Calculated properties

HISS gives AuNi4Cu4In3 (P3m1) (at 3 GPa) a density of states within about 0.4 eV of the Fermi level of 0.289 states/eV per atom.
SevenNet-0 (machine-learned potential) predicts that tetragonal Al2RhFe (P4/mmm) (in the unit cell of FeCoAl2) has a shear modulus (Hill average) of 85.76 GPa, a Young's modulus (Hill average) of 235.9 GPa, an elastic constant C11 of 370.5 GPa, an elastic constant C12 of 294.5 GPa, an elastic constant C13 of 283.3 GPa and an elastic constant C33 of 377.6 GPa.
DFT-PBEsol predicts that orthorhombic GaZr3N (Cmcm) (-1% uniaxial deformation along [001]) has a density of states within about 0.2 eV of the Fermi level of 0.614 states/eV per atom, an energy relative to the unstrained cell of 1.265 meV/atom and a uniaxial stress, positive in tension of -2.408 GPa.
r²SCAN+rVV10 gives rhombohedral Tl2BaSe2O8 (R-3m) a formation energy of -1.40 eV/atom.
EAM (force field) gives TiCo6Al6 (Immm) (+1% biaxial strain in the (001) plane) (remark: doubtful: it relaxed to a cell whose proportions differ from the given one's by over 8%) a volume of 14.8 Å³/atom.
DFT (r2SCAN) gives Ga3AlSbAs3 (P3m1) a shear modulus (Hill average) of 42.08 GPa, a Young's modulus (Hill average) of 104.4 GPa, an elastic constant C11 of 128.0 GPa, an elastic constant C12 of 42.98 GPa, an elastic constant C13 of 27.36 GPa and an elastic constant C33 of 151.7 GPa.
DFT (r2SCAN) gives monoclinic Hg2Pd (C2/m) a density of 13.90 g/cm³, a mean distance to the nearest neighbour of 2.809 Å, a lattice constant a of 10.77 Å, a lattice constant b of 3.910 Å, a lattice constant c of 5.892 Å and a β of the conventional cell of 102.3 °.
DFT (LDA) predicts that monoclinic MnSrCl4 (P2/m) has a volume of 24.3 Å³/atom.
evGW0@r²SCAN predicts that LaInS2 (R-3m) (-3% biaxial strain in the (0001) plane) has a theoretical smallest direct gap of 2.895 eV.
HISS gives CoPdAu2In (P3m1) a theoretical band gap of 0.00 eV.
DFT-PBEsol predicts that tetragonal AlCu2Ti3 (P4/mmm) (remark: without LO-TO splitting) has a highest zone-center phonon of 323 cm-1.
DFT-PBEsol gives CrPd3 (I4/mmm) a density of states within about 0.2 eV of the Fermi level of 1.320 states/eV per atom, a spin polarisation near the Fermi level of 54.17 % and a largest spin moment on one atom of 2.668 μB.
WC gives pyrite-type PbO2 (Pa-3) (+0.5% biaxial strain in the (001) plane) an energy relative to the unstrained cell of 0.365 meV/atom and a mean in-plane stress, positive in tension of 0.866 GPa.
LAK predicts that tetragonal W5Ta4Hf (P4/mmm) has a density of states within about 0.2 eV of the Fermi level of 0.893 states/eV per atom.
hybrid DFT (HSE06) predicts that trigonal Zn5CdSSe5 (P3m1) (-1.6% uniaxial deformation along [11-20]) has a theoretical band gap of 2.25 eV.
non-SCC DFTB (tight binding) gives orthorhombic SiO2 (P212121) ((001) in-plane biaxial strain of -0.5%) an energy relative to the unstrained cell of 0.087 meV/atom and a mean in-plane stress, positive in tension of -0.254 GPa.
hybrid DFT (HSE06) predicts that rhombohedral GaBPAs (R3m) (remark: doubtful: it includes the strain energy of another functional's geometry) has a formation energy of -0.04 eV/atom.
hybrid DFT (HSE06) gives orthorhombic ordered CsMg0.5Cd0.5Sb0.75As0.25 (Fmm2) (P = 2 GPa) a theoretical band gap of 0.87 eV.
optB88-vdW predicts that PdNi3Si2 (P-6m2) has a density of states within about 0.2 eV of the Fermi level of 0.568 states/eV per atom.
hybrid DFT (HSE06) gives monoclinic BeGePSb (Cc) a bulk modulus of 74 GPa.
SevenNet-0 (machine-learned potential) gives LaY2O4 (Cmcm) (remark: without LO-TO splitting) a highest zone-center phonon of 382 cm-1.
DFT-PBEsol predicts that monoclinic ordered Ga0.5In1.5NSb (Pm) (+2.4% strain along the [001] axis, no transverse cell relaxation) has a uniaxial stress, positive in tension of 1.889 GPa.
r²SCAN+D3(BJ) gives dolomite (MgCaC2O6) a theoretical band gap of 5.89 eV.
DFT (r2SCAN) predicts that tetragonal Zn3CuPt4 (I4/mmm) ((110) in-plane biaxial strain of +3%) has a strain normal to the (110) plane of -2.276 %.
DFT (LDA) predicts that trigonal PdNiSrSi (P-3m1) (remark: doubtful: it includes the strain energy of another functional's geometry) has a formation energy of -0.59 eV/atom.
PET-MAD-S 1.6 (machine-learned potential) gives tetragonal ScY2BN4 (I-4m2) (remark: without LO-TO splitting) a highest zone-center phonon of 830 cm-1.
N12-SX predicts that tetragonal TlFe7N2 (P4/mmm) has a magnetic moment of 1.41 μB/atom.
DFT (r2SCAN) predicts that Ba2NCl (R-3m) has a theoretical smallest direct gap of 1.262 eV.
DFT (r2SCAN) gives cubic Hg3SnS4 (P-43m) ((001) in-plane biaxial strain of -1%) a volume of 27.7 Å³/atom.
r²SCAN+D3(BJ) predicts that CdI2-type HfS2 has an elastic constant C33 of 37.91 GPa, an elastic constant C44 of 10.23 GPa and a Poisson's ratio (Hill average) of 0.217.
MGGAC predicts that monoclinic Na2CN2 (C2/m) has an electron effective mass of 0.66 m_e.
HSEsol gives trigonal TiTa2Si3C6 (P3m1) ((11-20) in-plane biaxial strain of +3%) an energy relative to the unstrained cell of 28.63 meV/atom and a mean in-plane stress, positive in tension of 12.80 GPa.